compound  system  functional  remark  ¹⁷O quadrupolar coupling constant C_Q [MHz]
InGaZnO4 in a low-density amorphous state at 5.24 g/cm³  O atom (bonded to 2 In, 1 Ga and 1 Zn; 2.84 Å from the defect) at an O vacancy (charge 0; the missing O was bonded to 2 Ga and 1 Zn; nearest metals Zn at 1.5 Å, Ga at 1.5 Å, Ga at 2.6 Å, In at 3.3 Å and In at 3.8 Å)  LAK on r2SCAN geometries  such values missed their lab check; a learned potential made the glass; includes a lasting rearrangement of the glass  -1.79